Computed values

At the PET-OMat-S (machine-learned potential) level, Pd5In3 in Pbam (+1% biaxial strain in the (010) plane) shows an E$_{strain}$ of 1.941 meV atom⁻¹ and an average in-plane stress (tensile positive) of 1.765 GPa.
At the DFT (PBEsol) level, Ba$_{2}$O$_{9}$SrTi$_{3}$ in Amm2 ((001)-plane biaxial strain: -1.5%, cell clamped out of plane) shows an E$_{strain}$ of 7.817 meV atom⁻¹ and an average in-plane stress (tensile positive) of -6.621 GPa.
According to MACE-MPA-0 (machine-learned potential), ordered Sn$_{0.25}$Si$_{0.25}$Ge$_{0.5}$ in P6$_{3}$mc (-1.6% (0001) biaxial strain) has an E$_{strain}$ of 5.225 meV atom⁻¹ and an average in-plane stress (tensile positive) of -2.093 GPa.
At the GFN1-xTB (tight binding) level, titania in Pnma (-3% (001) biaxial strain) (remark: doubtful: it relaxed to a cell whose proportions differ from the given one's by over 8%) shows an E$_{strain}$ of 2.311 meV atom⁻¹ and an average in-plane stress (tensile positive) of -0.178 GPa.
According to PBE+D3(BJ), t-tellurium (-1.5% (11$\bar{2}$0) biaxial strain) has an E$_{strain}$ of 4.280 meV atom⁻¹ and an average in-plane stress (tensile positive) of -1.474 GPa.
At the rev-vdW-DF2 level, hexagonal GST-147 (strained +2.25% in shear between [11$\bar{2}$0] and [0001]) shows an E$_{strain}$ of 1.656 meV atom⁻¹ and a shear stress component of 0.738 GPa.
At the DFT (PBEsol) level, Cs2AgSbCl6 double perovskite in Fm-3m (+1.8% shear strain between [110] and [001]) shows an E$_{strain}$ of 0.271 meV atom⁻¹ and a shear stress component of 0.160 GPa.
According to MACE-MPA-0 (machine-learned potential), Ti2CN in P4/mmm (+3% biaxial strain in the (001) plane, other dimensions held) has an E$_{strain}$ of 37.82 meV atom⁻¹ and an average in-plane stress (tensile positive) of 18.71 GPa.
At the DFT (LDA) level, KRbS$_{3}$ in Cmc2$_{1}$ (under uniaxial strain of -1.5% in the [001] direction) shows an E$_{strain}$ of 0.482 meV atom⁻¹ and a σ (uniaxial, tension positive) of -0.413 GPa.
At the PET-OMAD-S (machine-learned potential) level, Li8SiGeO8 in Amm2 (+1.6% uniaxial strain along [010], other dimensions held) shows an E$_{strain}$ of 1.187 meV atom⁻¹ and a σ (uniaxial, tension positive) of 2.560 GPa.
According to DFT (PBEsol), In2AlGaO6 in Cm (-0.8% biaxial strain in the (001) plane) has an E$_{strain}$ of 0.939 meV atom⁻¹ and an average in-plane stress (tensile positive) of -1.296 GPa.
According to DFT (LDA), a two-dimensional (2D) nanosheet of ClInPTa (biaxial strain ε$_{∥}$ = +1.5%) has an E$_{strain}$ of 4.385 meV atom⁻¹ and an average in-plane stress (tensile positive) of 2.347 N/m.
According to DFT (r2SCAN), AlCuO$_{6}$Ti$_{2}$ in R3 ((0001)-plane biaxial strain: -2.25%, cell clamped out of plane) has an E$_{strain}$ of 18.00 meV atom⁻¹ and an average in-plane stress (tensile positive) of -13.81 GPa.
According to DFT (PBEsol), Pb$_{2}$S$_{2}$SnTe in Immm ((001)-plane biaxial strain: -4.5%, cell clamped out of plane) has an E$_{strain}$ of 48.20 meV atom⁻¹ and an average in-plane stress (tensile positive) of -6.724 GPa.
According to MACE-MPA-0+D3(BJ) (machine-learned potential), cesium nickel trichloride in P6$_{3}$/mmc (uniaxial strain ∥ [0001]: +2.4%, transverse dimensions constant) has an E$_{strain}$ of 2.521 meV atom⁻¹ and a σ (uniaxial, tension positive) of 1.248 GPa.
According to DFT (PBEsol), Bi$_{4}$BrNO$_{4}$ in C2/m (under uniaxial strain of -1.5% in the [010] direction) has an E$_{strain}$ of 1.652 meV atom⁻¹ and a σ (uniaxial, tension positive) of -1.858 GPa.
At the revPBE level, a sheet of MoS2 (+3% uniaxial strain along a shortest lattice vector) shows an E$_{strain}$ of 8.940 meV atom⁻¹ and a uniaxial membrane stress (negative in compression) of 3.179 N/m.
According to PBE+D3, CGePbS in P3m1 (-1.5% (0001) biaxial strain) has an E$_{strain}$ of 7.028 meV atom⁻¹ and an average in-plane stress (tensile positive) of -3.665 GPa.
At the MACE-MPA-0 (machine-learned potential) level, Co$_{4}$Fe$_{2}$InSi in R$\bar{3}$m (+3% (0001) biaxial strain) shows an E$_{strain}$ of 24.18 meV atom⁻¹ and an average in-plane stress (tensile positive) of 10.20 GPa.
According to PET-OMat-S (machine-learned potential), a two-dimensional (2D) nanosheet of ordered W$_{0.75}$Mo$_{0.25}$S$_{1.75}$Te$_{0.25}$ (biaxial strain ε$_{∥}$ = -2.4%) has an E$_{strain}$ of 16.49 meV atom⁻¹ and an average in-plane stress (tensile positive) of -3.878 N/m.
At the PET-OMAD-S (machine-learned potential) level, ordered Hg$_{0.8}$Zn$_{0.2}$Te in I$\bar{4}$m2 (+1.5% (110) biaxial strain) shows an E$_{strain}$ of 1.802 meV atom⁻¹ and an average in-plane stress (tensile positive) of 0.558 GPa.
At the PET-OMat-S+D3(BJ) (machine-learned potential) level, BiSb3S2Te4 in R3m (+1.2% biaxial strain in the (001) plane) shows an E$_{strain}$ of 1.737 meV atom⁻¹ and an average in-plane stress (tensile positive) of 0.784 GPa.
According to DFT (PBE), Ba$_{3}$O$_{9}$TaTi$_{2}$ in P4/mmm (strained +3.38% in shear between [100] and [001]) has an E$_{strain}$ of 4.834 meV atom⁻¹ and a shear stress component of 3.424 GPa.
At the rigid-ion Morse (force field) level, ordered Ge$_{0.25}$Si$_{0.75}$O$_{2}$ in Immm (+2.25% (001) biaxial strain) shows an E$_{strain}$ of 17.13 meV atom⁻¹ and an average in-plane stress (tensile positive) of 13.63 GPa.